With r²SCAN, we obtain for CsClF6 (R-3m) (uniaxial [11-20] strain of +2%) a softest optical mode frequency at q = 0 (negative if unstable) of 40.04 1/cm, a mean clamped-ion dielectric constant of 2.310 and a long-wavelength index of refraction (isotropic average) of 1.520. Calculations on Cu2ZnSnS4 (I-42m) (+2.25% uniaxial strain along [100], other dimensions held) with r²SCAN yield a softest optical mode frequency at q = 0 (negative if unstable) of 75.08 1/cm. Calculations on Sr3BaO4 (Pm-3m) with PBEsol yield a softest optical mode frequency at q = 0 (negative if unstable) of 82.25 1/cm. Calculations on As2SnSe5 (P1) (lattice parameters set to Sb2SnSe5 values) with r2SCAN+D3(BJ) yield a softest optical mode frequency at q = 0 (negative if unstable) of 33.97 1/cm. With GAM, we obtain for BaRbSb (P63/mmc) a softest optical mode frequency at q = 0 (negative if unstable) of 24.69 1/cm. With PBEsol, we obtain for diindium trisulfide (C2/m) a softest optical mode frequency at q = 0 (negative if unstable) of 45.90 1/cm, an isotropic average of the lattice thermal conductivity tensor at 300 K of 1.245 W/m-K and an orientation-averaged phonon thermal conductivity at 300 K for isotopically pure material of 1.246 W/m-K. With HSE06, we obtain for Hf3Sc2Zn (P4/mmm) a softest optical mode frequency at q = 0 (negative if unstable) of 61.53 1/cm. With optPBE-vdW, we obtain for AlZnCuIr (I-4m2) a softest optical mode frequency at q = 0 (negative if unstable) of 91.77 1/cm.